Within r²SCAN, FeMnLaC2 (space group I-4m2) is found to have a shortest Fe–C bond length of 1.98 angstrom, a shortest Mn–C bond length of 1.98 angstrom and a shortest La–C bond length of 2.95 angstrom. AlPt4Ni (space group Cmmm) was studied in r²SCAN, where its shortest Ni–Pt bond length equals 2.60 angstrom and its shortest Pt–Al bond length equals 2.61 angstrom. Cu8Pd3Ca (space group P3m1) was studied in r²SCAN, where its shortest Cu–Cu distance equals 2.37 angstrom, its shortest Pd–Cu bond length equals 2.71 angstrom and its shortest Ca–Cu bond length equals 2.85 angstrom. Ru2FeTa3 (space group Cmmm) was studied in r²SCAN, where its shortest Ta–Fe bond length equals 2.65 angstrom and its shortest Ta–Ru bond length equals 2.71 angstrom. Within r²SCAN, YbFe4Al8 (space group I4/mmm) is found to have a shortest Fe–Fe distance of 2.50 angstrom, a shortest Fe–Al bond length of 2.52 angstrom and a shortest Yb–Al bond length of 2.95 angstrom. Co2NbB4 (space group Immm) was studied in r²SCAN, where its shortest B–B distance equals 1.79 angstrom, its shortest Co–B bond length equals 1.99 angstrom and its shortest Nb–B bond length equals 2.37 angstrom. Within r²SCAN, Ga3ZnPd4Sr2 (space group P-4m2) is found to have a shortest Pd–Ga bond length of 2.53 angstrom, a shortest Pd–Zn bond length of 2.57 angstrom and a shortest Sr–Pd bond length of 3.34 angstrom. Hf2Ni6Pt (space group C2/m) was studied in r²SCAN, where its shortest Ni–Ni distance equals 2.30 angstrom, its shortest Ni–Pt bond length equals 2.43 angstrom and its shortest Hf–Ni bond length equals 2.70 angstrom. CaBi3S6 (space group P21/m) was studied in r²SCAN+rVV10, where its shortest Bi–S bond length equals 2.64 angstrom and its shortest Ca–S bond length equals 2.91 angstrom. Within r²SCAN+rVV10, ScPSe3S (space group P-1) is found to have a shortest P–S bond length of 2.01 angstrom, a shortest P–Se bond length of 2.21 angstrom and a shortest Sc–S bond length of 2.55 angstrom. InCu2Ca (space group Pnma) was studied in r²SCAN, where its shortest Cu–Cu distance equals 2.45 angstrom, its shortest Cu–In bond length equals 2.59 angstrom and its shortest Ca–Cu bond length equals 3.09 angstrom. ZnCu2O4 (space group P-1) was studied in r²SCAN, where its shortest Cu–O bond length equals 1.80 angstrom and its shortest Zn–O bond length equals 1.95 angstrom. Within r²SCAN+rVV10, CeTlLiSe3 (space group P21/m) is found to have a shortest Li–Se bond length of 2.53 angstrom, a shortest Ce–Se bond length of 2.76 angstrom and a shortest Tl–Se bond length of 3.33 angstrom. Within r²SCAN+U, VMg30YO32 (space group P4/mmm) is found to have a shortest Mg–O bond length of 2.05 angstrom, a shortest V–O bond length of 2.16 angstrom and a shortest Y–O bond length of 2.21 angstrom. Within r²SCAN+rVV10, Li2AtBr (space group P3m1) is found to have a shortest Li–Br bond length of 2.49 angstrom and a shortest Li–At bond length of 2.78 angstrom. Within r²SCAN+rVV10, Np2LiKSe4 (space group Cmcm) is found to have a shortest Li–Se bond length of 2.49 angstrom, a shortest Np–Se bond length of 2.92 angstrom and a shortest K–Se bond length of 3.29 angstrom. Zr2BaSe4 (space group Cmcm) was studied in r²SCAN+rVV10, where its shortest Zr–Se bond length equals 2.65 angstrom and its shortest Ba–Se bond length equals 3.20 angstrom. Within r²SCAN, FeZr2Si (space group Amm2) is found to have a shortest Fe–Si bond length of 2.49 angstrom and a shortest Zr–Fe bond length of 2.72 angstrom. Within r²SCAN, InTiZrN (space group P-3m1) is found to have a shortest Ti–N bond length of 2.12 angstrom, a shortest Zr–N bond length of 2.25 angstrom and a shortest Ti–In bond length of 3.00 angstrom. PaAgKSe3 (space group Cmcm) was studied in r²SCAN+rVV10, where its shortest Ag–Se bond length equals 2.60 angstrom, its shortest Pa–Se bond length equals 2.89 angstrom and its shortest K–Se bond length equals 3.29 angstrom. Within r²SCAN, AgPdSr3 (space group P21/c) is found to have a shortest Ag–Ag distance of 2.82 angstrom, a shortest Pd–Pd distance of 2.87 angstrom, a shortest Sr–Pd bond length of 3.13 angstrom and a shortest Sr–Ag bond length of 3.16 angstrom. Within r²SCAN, Ni2P (space group Fm-3m) is found to have a shortest Ni–P bond length of 2.25 angstrom. Within r²SCAN, FePd4PtP (space group P4/mmm) is found to have a shortest Pd–P bond length of 2.41 angstrom and a shortest Fe–Pt bond length of 2.74 angstrom. Within r²SCAN+rVV10, C14H15NO (space group P-1) is found to have a shortest H–O bond length of 1.01 angstrom, a shortest H–N bond length of 1.02 angstrom, a shortest C–H bond length of 1.08 angstrom, a shortest C–O bond length of 1.36 angstrom and a shortest C–C distance of 1.39 angstrom.